compound; system; theory; remark; thermochemical threshold energy at 0 K [eV]
loss of O⁻ from HfOF on gas-phase electron attachment to leave neutral HfF; -; B2GP-PLYP-D3(BJ)//ωB97X-D3(BJ); not checked against measurements; 6.02
gas-phase dissociative electron attachment e⁻ + TiCp(OH) → TiCp + OH⁻; -; CCSD(T)//ωB97X-D3(BJ); "not checked against measurements; a ground state's spin is unsure"; 3.84
the gas-phase dissociative ionization e⁻ + BMe(OMe) → BMe⁺ + OCH3 + 2 e⁻; -; CCSD(T)//ωB97X-D3(BJ); not checked against measurements; 13.46
gas-phase dissociative electron attachment e⁻ + TaCl2(NMe2) → TaCl(NMe2) + Cl⁻; -; ωB97M-V//ωB97X-D3(BJ); "not checked against measurements; a ground state's spin is unsure; spin-contaminated"; 1.25
gas-phase dissociative electron attachment e⁻ + Ru(CO)3(NCMe) → Ru(CO)3⁻ + MeCN; NCMe: acetonitrile; B2GP-PLYP-D3(BJ)//ωB97X-D3(BJ); not checked against measurements; -0.41
gas-phase dissociative ionization e⁻ + Mn(MeCp)(CO)3 → Mn(MeCp)(CO)2⁺ + CO + 2 e⁻; -; B2GP-PLYP-D3(BJ)//ωB97X-D3(BJ); "this method's mean absolute error is over its lab check's limit; the double hybrid and the other functionals disagree"; 10.20
gas-phase dissociative electron attachment e⁻ + TeH(OSiMe3) → TeH + OSiMe3⁻; -; CCSD(T)//ωB97X-D3(BJ); not checked against measurements; -0.32
loss of O⁻ from SnOF on gas-phase electron attachment to leave neutral SnF; -; CCSD(T)//ωB97X-D3(BJ); not checked against measurements; 2.01
the gas-phase dissociative electron attachment e⁻ + InHBr2 → InBr2 + H⁻; -; B2GP-PLYP-D3(BJ)//ωB97X-D3(BJ); not checked against measurements; 2.14
gas-phase reaction e + ClO → Cl⁺ + O + 2e; -; ωB97M-V//ωB97X-D3(BJ); not checked against measurements; 15.77
dissociative electron attachment to gas-phase PdF3 yielding PdF2⁻ + F; -; r2SCAN-D4//ωB97X-D3(BJ); not checked against measurements; -0.72
loss of F⁻ from SiHF2Br on gas-phase electron attachment to leave neutral SiHFBr; -; ωB97M-V//ωB97X-D3(BJ); not checked against measurements; 3.44